Calculated properties

DD-r²SCAN predicts that the Ga–N complex (Ga_Si–N_Si) in elemental silicon (in its lowest form at each charge) has a relaxation volume in charge state 0 of -17.9 Å^3, a rate of change of formation energy with (001) in-plane biaxial tensile strain at charge 0 of 140 meV/%, a rate of change of the formation energy with uniaxial-stress tensile strain along [110], q = 0, lowest value over orientations of 38 meV/% and a dE_f/dε for uniaxial stress ∥ [110] (ε > 0 in tension, q = 0, max. over orientations) of 93 meV/%. HSE06 gives the F–H complex (Fᵢ–Hᵢ) in α-quartz silicon(IV) oxide (in its lowest form at each charge) (remark: not checked against measurements) a defect relaxation volume in charge state +1 at E_F = E_VBM of 8.8 Å^3 and a relaxation volume in charge state +1 with the Fermi level at the conduction band minimum of 25.6 Å^3. r²SCAN gives the Hf–O complex (Hf_Al–O_N) in aluminium nitride (in its lowest form at each charge) (remark: not checked against measurements) a relaxation volume in charge state 0 of 12.0 Å^3, a rate of change of formation energy with (001) in-plane biaxial tensile strain at charge 0 of -213 meV/%, a rate of change of the formation energy with uniaxial-stress tensile strain along [100], q = 0, lowest value over orientations of -77 meV/% and a dE_f/dε for uniaxial stress ∥ [100] (ε > 0 in tension, q = 0, max. over orientations) of -75 meV/%. DD-r²SCAN gives Se substituting for O (Se_O) in monoclinic hafnium(IV) oxide in P2₁/c, No. 14 (in its lowest form at each charge) (remark: not checked against measurements) a defect relaxation volume in charge state -1 at E_F = E_VBM of 9.6 Å^3 and a relaxation volume in charge state -1 with the Fermi level at the conduction band minimum of 8.4 Å^3. HSE06 predicts that a substitutional Ag atom (Ag_C) in diamond (carbon) (in its lowest form at each charge) (remark: the spin is unsure) has a defect relaxation volume in charge state +1 at E_F = E_VBM of 13.2 Å^3, a relaxation volume in charge state +1 with the Fermi level at the conduction band minimum of 14.0 Å^3, a change in formation energy per unit tensile biaxial strain in the (001) plane for charge state +1 with the Fermi level at the valence band maximum of -682 meV/%, a strain derivative of the defect formation energy for uniaxial stress along [110] (tensile strain positive), charge state +1, E_F at the VBM, minimum over defect orientations of -386 meV/% and a maximum strain derivative of the defect formation energy over orientations, uniaxial tension along [110], charge state +1, Fermi level at the VBM of -289 meV/%. RPBE gives interstitial O (Oᵢ) in columbium (in the lowest form on its migration path) (remark: the same calculation in PBEsol missed its lab check) a defect relaxation volume of 7.8 Å^3. DD-r²SCAN gives Rh substituting for Ga (Rh_Ga) in indium gallium zinc oxide in P2/m, No. 10 (with its cations ordered, in its lowest form at each charge) (remark: not checked against measurements) a defect relaxation volume in charge state +2 at E_F = E_VBM of 8.2 Å^3, a relaxation volume in charge state +2 with the Fermi level at the conduction band minimum of 15.6 Å^3, a change in formation energy per unit tensile biaxial strain in the (001) plane for charge state +2 with the Fermi level at the valence band maximum of 32 meV/% and a linear coefficient of E_f(ε) for uniaxial stress in the [100] direction, ε > 0 in tension, charge state +2, ε_F at the VBM of -13 meV/%. HSE06 predicts that the F–vacancy complex (F_O–V_O) in zinc monoxide (in the lowest form on its migration path) (remark: a rival form or path lies close; not checked against measurements) has a defect relaxation volume in charge state +1 at E_F = E_VBM of -1.9 Å^3 and a relaxation volume in charge state +1 with the Fermi level at the conduction band minimum of 0.7 Å^3. DD-r²SCAN gives B on Si's site next to a vacancy of Si in zinc-blende SiGe in F-43m (an ordered alloy, in its lowest form at each charge) (remark: the spin is unsure; not checked against measurements) a defect relaxation volume in charge state -1 at E_F = E_VBM of -24.4 Å^3, a relaxation volume in charge state -1 with the Fermi level at the conduction band minimum of -21.8 Å^3, a (dE_f/dε_∥)_min over orientations, (001) biaxial strain, tension positive, q = -1, E_F = E_VBM of 153 meV/%, a biaxial strain coefficient of the defect formation energy ((001) plane, tensile positive), highest value over all orientations, charge state -1, Fermi energy at the valence-band edge of 181 meV/%, a strain derivative of the defect formation energy for uniaxial stress along [110] (tensile strain positive), charge state -1, E_F at the VBM, minimum over defect orientations of 73 meV/% and a maximum strain derivative of the defect formation energy over orientations, uniaxial tension along [110], charge state -1, Fermi level at the VBM of 93 meV/%. HSE06 predicts that the Li–vacancy complex (Li_Ga–V_O) in β-gallium sesquioxide in C2/m, No. 12 (in its lowest form at each charge) (remark: not checked against measurements) has a defect relaxation volume in charge state +1 at E_F = E_VBM of 3.2 Å^3 and a relaxation volume in charge state +1 with the Fermi level at the conduction band minimum of 10.7 Å^3. HSE06 gives Se substituting for N (Se_N) in beta-trisilicon tetranitride (in its lowest form at each charge) (remark: a doubtful state; not checked against measurements) a defect relaxation volume in charge state -1 at E_F = E_VBM of 12.9 Å^3, a relaxation volume in charge state -1 with the Fermi level at the conduction band minimum of 10.6 Å^3, a change in formation energy per unit tensile biaxial strain in the (001) plane for charge state -1 with the Fermi level at the valence band maximum of -465 meV/%, a strain derivative of the defect formation energy for uniaxial stress along [100] (tensile strain positive), charge state -1, E_F at the VBM, minimum over defect orientations of -200 meV/% and a maximum strain derivative of the defect formation energy over orientations, uniaxial tension along [100], charge state -1, Fermi level at the VBM of -79 meV/%. r²SCAN (VASP) predicts that Rh on Al's site at the intrinsic stacking fault on (111) in Al in Fm-3m has a relaxation volume Ω_rel in the bulk-like region distant from the fault of -6.7 Å^3. DD-r²SCAN gives the P–F complex (P_C–Fᵢ) in 4H-carborundum (in its lowest form at each charge) (remark: not checked against measurements) a relaxation volume in charge state 0 of 19.8 Å^3, a rate of change of formation energy with (001) in-plane biaxial tensile strain at charge 0 of -514 meV/%, a rate of change of the formation energy with uniaxial-stress tensile strain along [100], q = 0, lowest value over orientations of -211 meV/% and a dE_f/dε for uniaxial stress ∥ [100] (ε > 0 in tension, q = 0, max. over orientations) of -194 meV/%. r²SCAN predicts that the vacancy–H complex (V_Al–Hᵢ) in α-aluminum(III) oxide (in its lowest form at each charge) (remark: the spin is unsure; not checked against measurements) has a relaxation volume in charge state 0 of 2.5 Å^3. r²SCAN predicts that interstitial Co (Coᵢ) in gallium mononitride (in its lowest form at each charge) (remark: not checked against measurements) has a defect relaxation volume in charge state +1 at E_F = E_VBM of 10.1 Å^3, a relaxation volume in charge state +1 with the Fermi level at the conduction band minimum of 15.9 Å^3, a change in formation energy per unit tensile biaxial strain in the (001) plane for charge state +1 with the Fermi level at the valence band maximum of -260 meV/% and a linear coefficient of E_f(ε) for uniaxial stress in the [100] direction, ε > 0 in tension, charge state +1, ε_F at the VBM of -88 meV/%. PBEsol predicts that Au substituting for Ru (Au_Ru) in CsCl-type ruthenium monoaluminide (remark: not checked against measurements) has a defect relaxation volume of 3.2 Å^3, a slope of the defect formation energy versus biaxial strain in the (001) plane (tensile positive) of -46 meV/% and a strain derivative of the defect formation energy under uniaxial tension along [100] of -15 meV/%.